Simulation summary

| formula | symmetry | method | result |
|---|---|---|---|
| Sr$_3$Cd$_8$Ge$_4$ | I4/mmm | r2SCAN | mean Bader basin volume (Sr) 20.7 Å³; mean Bader basin volume (Cd) 24.3 Å³; mean Bader basin volume (Ge) 27.4 Å³ |
| HfNbGe | I4/mmm | r2SCAN | mean Bader basin volume (Hf) 15.7 Å³; mean Bader basin volume (Nb) 16.3 Å³; mean Bader basin volume (Ge) 22.7 Å³ |
| Cr$_3$SeI$_7$ | P3m1 | r2SCAN+U+rVV10 | mean Bader basin volume (Cr) 11.7 Å³; mean Bader basin volume (Se) 31.9 Å³; mean Bader basin volume (I) 40.0 Å³ |
| Ba$_2$InO$_4$ | I4/mmm | r2SCAN | mean Bader basin volume (Ba) 24.0 Å³; mean Bader basin volume (In) 10.8 Å³; mean Bader basin volume (O) 14.9 Å³ |
| LaFeRhGe$_2$ | I-4m2 | r2SCAN | mean Bader basin volume (La) 21.4 Å³; mean Bader basin volume (Fe) 13.5 Å³; mean Bader basin volume (Rh) 19.8 Å³; mean Bader basin volume (Ge) 19.2 Å³ |
| NaBa$_3$IrO$_6$ | R-3c | r2SCAN | mean Bader basin volume (Na) 8.4 Å³; mean Bader basin volume (Ba) 23.6 Å³; mean Bader basin volume (Ir) 11.2 Å³; mean Bader basin volume (O) 14.4 Å³ |
| C$_6$H$_{10}$NO$_5$P | P-1 | r2SCAN+rVV10 | mean Bader basin volume (C) 9.9 Å³; mean Bader basin volume (H) 3.9 Å³; mean Bader basin volume (P) 2.9 Å³; mean Bader basin volume (O) 16.7 Å³; mean Bader basin volume (N) 12.7 Å³ |
| CaAgIn$_6$ | P4/mmm | r2SCAN | mean Bader basin volume (Ca) 18.1 Å³; mean Bader basin volume (Ag) 22.4 Å³; mean Bader basin volume (In) 28.7 Å³ |